Computed values

With phonons alone in r²SCAN, at 300 K, we obtain for ScHgH [P4/nmm] a r2SCAN electron mean free path at 300 K of 3.7 nm. Calculations on Zn3SeS2 [R3m, No. 160] with DFT (r2SCAN) yield a theoretical E_gap of 2.18 eV. Calculations on YSeS [P4/nmm, No. 129] with r²SCAN+rVV10 yield a density of 5.24 g/cm³, an E_compound − E_competing phases of 43 meV per atom, a cohesive energy of the solid of 5.30 eV/atom and a DOS(EF) of 0.14 per eV per atom. Calculations on RhLuF6 [R-3, No. 148] with DFT (r2SCAN) yield a volume per atom of 14.3 Å^3/atom. Experiment gives CuCl (F-43m) a cohesive energy of 142.7 kcal/mol. Experiment gives CuCl (cubic, F-43m) a density of 4.14 g/cm³ (298 K). Calculations on copper(I) chloride [P3121, No. 152] with DFT (r2SCAN) yield a density of 3.87 g/cm³, an E_compound − E_competing phases of 115 meV per atom and a cohesive energy of the solid of 3.09 eV/atom. Calculations on Ba3B2C4N4 [C2/m, No. 12] with r²SCAN+rVV10 yield a formation energy from the elements of -0.48 eV/atom. Calculations on Nb4Pb3O13 [R3m, No. 160] with DFT (r2SCAN) yield a density of 6.66 g/cm³ and a cohesive energy of the solid of 6.03 eV/atom. With DFT (r2SCAN), we obtain for In2Ni3Ge [P-6m2, No. 187] a formation energy from the elements of -0.24 eV/atom. With DFT (r2SCAN), we obtain for Ti3AlC2 [P63/mmc] a hyperbolic bandwidth of 0.00 eV, a chroma of 3, a CIELAB lightness of 74, an a* (redness/greenness) of 2, a CIELAB yellow-blue coordinate b* of -3 and a minimum principal-axis plasma energy ħω_p,min of 1.70 eV. With DFT (r2SCAN), we obtain for AlTaNi2 [Fm-3m, No. 225] a formation energy from the elements of -0.47 eV/atom. With r²SCAN+rVV10, we obtain for SnCd3Na2As4 [Cm, No. 8] an average C_abs/V of a small sphere in water (λ = 400–700 nm) of 6.0 μm² per μm³. Calculations on Au3Cs [P6/mmm, No. 191] with DFT (PBE) yield a theoretical E_gap of 0.00 eV. Experiment gives BiCl3 (phase not stated) a formation enthalpy of -379.1 kJ/mol (298 K). With r²SCAN+D4, we obtain for bismuth chloride [Cmcm, No. 63] a formation energy from the elements of -1.20 eV/atom. Calculations on CdMgAs4 [F222, No. 22] with hybrid DFT (HSE06) yield a formation energy from the elements of -0.27 eV/atom. Calculations on tantalum pentafluoride [C2/m, No. 12] with hybrid DFT (HSE06) yield an optical permittivity ε_opt of 1.84, a lowest optical phonon frequency at Γ of 17 cm⁻¹ and a highest phonon frequency at Γ with the non-analytical term correction of 756 cm⁻¹. Calculations on Pb4As3 [R-3m, No. 166] with r²SCAN+rVV10 yield a density of 8.91 g/cm³, an E_compound − E_competing phases of 9 meV per atom, a cohesive energy of the solid of 3.18 eV/atom and a DOS(EF) of 0.30 per eV per atom. With PBE+D3, we obtain for BaRhN [P4/mmm] a charge-current spin polarization Pj (majority spin positive) of 0.0 % and a plasma frequency anisotropy (ωp,max − ωp,min) of 7.56 eV. With DFT (r2SCAN), we obtain for ZnCsI3 [P-1, No. 2] a static dielectric constant ε0 of 6.3. Calculations on potassium pentavanadate [P31m, No. 157] with at 0 K, r²SCAN yield a largest component of the clamped Pockels tensor of 15.67 pm/V, a clamped Pockels figure of merit n³r maximised over direction of 117.2 pm/V and a highest ratio of constant-strain n³r to relative permittivity along the field of 8.60 pm/V. Calculations on Sn3Tl4O8 [P-3m1, No. 164] with DFT (r2SCAN) yield a density of 6.87 g/cm³, an E_compound − E_competing phases of 19 meV per atom and a cohesive energy of the solid of 4.11 eV/atom. With DFT (r2SCAN), we obtain for chalcopyrite NaPN2 [I-42d] a theoretical E_gap of 5.30 eV. With r²SCAN+D3, we obtain for fluorite-type SrCl2 [Fm-3m] a net spin moment of 0.00 Bohr magnetons per atom. With DFT (PBEsol), we obtain for HfCu [P4/nmm] a formation energy from the elements of -0.16 eV/atom. With r²SCAN+rVV10, we obtain for NbOIBr [C2, No. 5] a density of 5.27 g/cm³, an E_compound − E_competing phases of -4 meV per atom and a cohesive energy of the solid of 4.76 eV/atom. With DFT (r2SCAN), we obtain for SnZnY [P63/mmc, No. 194] a volume per atom of 23.1 Å^3/atom. With DFT (r2SCAN), we obtain for strontium lanthanum gallate [I4mm, No. 107] a net spin moment of 0.00 Bohr magnetons per atom. Calculations on Ga2Th [I41/amd, No. 141] with DFT (PBEsol) yield an intrinsic resistivity at 300 K of 28.8 μΩ·cm. With DFT (r2SCAN), we obtain for Cu4YLu5 [P4/m, No. 83] a net spin moment of 0.00 Bohr magnetons per atom. Calculations on CuCsF4 [I4/mcm, No. 140] with r²SCAN+rVV10 yield a volume per atom of 16.1 Å^3/atom. Calculations on rock-salt scandium monoxide with anisotropic Eliashberg theory in PBEsol yield an anisotropic Eliashberg Tc of 18.3 K. Calculations on Si2PS3 [P2/m] with HSE06+D3 yield a formation energy from the elements of -0.54 eV/atom. Calculations on Pd2V [Immm, No. 71] with DFT (r2SCAN) yield a formation energy from the elements of -0.31 eV/atom.